First-principles data

Within PBEsol, an As atom occupying a Si lattice site (AsSi) in ScHf2Si2 (space group P4/mbm) (1 in 12) is found to have a D(E) averaged from about 0.4 eV below to about 0.4 eV above EF of 0.781 states/eV per atom.

A Cd atom occupying an Au lattice site (CdAu) in LaAuCu4 (space group F-43m) (1 in 4) was studied in r2SCAN, where its D(E) averaged from about 0.4 eV below to about 0.4 eV above EF equals 0.429 states/eV per atom.